PBE+D3(BJ) run on CuAu-ordered GaAlN2 [P-4m2] finished: computed E_gap = 2.8 eV
PBEsol run on Ti2HfBaO7 [#74], 4 GPa finished: computed E_gap = 2.6 eV
LDA (VWN) run on GaSb [I4mm], at 1.5 GPa finished: computed E_gap = 0.0 eV [lab value: GaSb (cubic, F-43m) at ambient pressure: band gap = 0.72 eV (300 K)]
GW (G₀W₀@PBEsol) run on Ti2GeO6 [#21] finished: computed E_gap = 6.2 eV
MS2 run on MoSTe [#164] (remark: doubtful: the gap is so narrow that the bands may be crossed or inverted) finished: computed E_gap = 0.1 eV
HSE03 run on Pb4SSeTe2 [Pm] finished: computed E_gap = 0.9 eV
PBEsol0 run on Gd2O3 [P-3m1], on the lattice of La2O3 (remark: doubtful: the step to a band edge, which was taken from another method's bands, may not hold here) finished: computed E_gap = 5.5 eV [lab value: unstrained Gd2O3 (Ia-3): band gap = 5.2 eV]
r2SCAN run on HfZrCrN3 [P3m1], +1.5% uniaxial strain along [1-100], other dimensions held finished: computed E_gap = 0.0 eV
r2SCAN+D3(BJ)-ATM+SOC run on GaAl2Sb3 [P3m1], +1.6% biaxial strain in the (10-10) plane finished: computed E_gap = 0.6 eV
LDA run on ZrHf2SSe5 [#156], (0001) in-plane biaxial strain of +0.8% (remark: doubtful: the gap is so narrow that the bands may be crossed or inverted) finished: computed E_gap = 0.1 eV
PBE run on Al3Ga2ScN6 [#156] finished: computed E_gap = 2.8 eV
HSE06 run on CdI2-type hafnium diselenide, (0001) in-plane biaxial strain of -0.5% finished: computed E_gap = 0.9 eV [lab value: unstrained HfSe2 (P-3m1): band gap = 1.1 eV]